adsorbate-free Ge-terminated Si(001) surface with 2×1 periodicity, neutral S atom on Si's site, 2.36 nm² simulation cell
functional: HSE06-D3(BJ)//r²SCAN+rVV10
remark: r2SCAN+rVV10 missed its lab check; includes a rearrangement of the surface; its electronic state is in doubt; may include the trapping of the dopant's carrier
segregation energy from the ninth atomic layer to the fourth atomic layer (under a dimer row) (negative if favourable): -1.39 eV

Zn+Ge co-substituted AlN in the zinc blende structure (cation site fractions: Zn 8.33%, Ge 8.33%), cell and ions relaxed to zero stress, single Al<sub>40</sub>Zn<sub>4</sub>Ge<sub>4</sub>N<sub>48</sub> SQS cell
functional: r²SCAN+rVV10
remark: not checked against measurements
lattice constant a: 4.387 Å

a regular As-As bond near the interface of Al2O3 on As-terminated GaAs(001), 1.5 Å into the GaAs from interface 2, the lower As-terminated (001) face of GaAs against Al2O3, total charge 0, reaction: As-As + H2O → As-OH + H-As
functional: HISS
remark: one path at one site in one model; may include a change elsewhere in the stack; not checked against measurements
reverse barrier: 1.68 eV

In-Ga-O in the amorphous phase (In:Ga at. ratio 2:1), O atom (bonded to 3 In; 2.69 Å from the defect) at an O vacancy holding one H (charge +1; as H on metal; the missing O was bonded to 2 In and 2 Ga; nearest metals Ga at 2.0 Å, In at 2.0 Å, In at 2.2 Å, Ga at 2.5 Å and Ga at 3.7 Å)
functional: LAK on r²SCAN geometries
remark: such values missed their lab check; a learned potential made the glass
quadrupole coupling C_Q of ¹⁷O: 4.58 MHz

reaction Ru(chd)(CO)3* → Ru(cyclo[CH2CHCHCHCHCH])(CO)3* + H* on Ru(10-15) precovered with 11.8 H per nm², 1.69 nm² cell, chd: 1,3-cyclohexadiene
functional: r²SCAN+rVV10//rev-vdW-DF2
remark: the same calculation in rev-vdW-DF2 missed its lab check on clean surfaces' barriers; an adsorbed state may be short-lived
activation barrier from the adsorbed reactant: 0.66 eV

wurtzite GaN, Li–B complex (LiGa–BGa), total spin moment of 1 μB in the +1 charge state and 0 μB in the 0 charge state, with a metastable structure in the +1 charge state
functional: HSE06
remark: the same atoms are lower as another defect
transition level above valence band (+1/0): 0.29 eV
transition level below conduction band (+1/0): 2.92 eV

w-AlN, Zr–O complex (ZrAl–ON), charge -1, spin 1/2, about Cs symmetry, nucleus: Al with 4 N at 1.87 to 1.89 Å, 2.95 Å from the atom with the most spin, mean of 2 alike
functional: HSE06
net spin on the atom (in its Voronoi cell): 0.030 electrons
net s spin on the atom (in its PAW sphere): 0.001 electrons
net p spin on the atom (in its PAW sphere): 0.001 electrons
net d spin on the atom (in its PAW sphere): 0.006 electrons

amorphous In-Ga oxide (In:Ga = 3:1), O atom (bonded to 3 In; 3.00 Å from the defect) at an O vacancy with one H 3.7 Å away (charge -1; as H on metal; the missing O was bonded to 2 In and 1 Ga; the metals nearest to the vacant site are In at 2.0 Å, In at 2.0 Å, In at 3.4 Å, In at 3.4 Å and In at 3.5 Å)
functional: r²SCAN
remark: such values missed their lab check; a learned potential made the glass; metals trap two of the electrons, and in HSE06 such forms are almost never as stable as charge +1
quadrupole coupling C_Q of ¹⁷O: 4.01 MHz
field-gradient asymmetry η: 0.33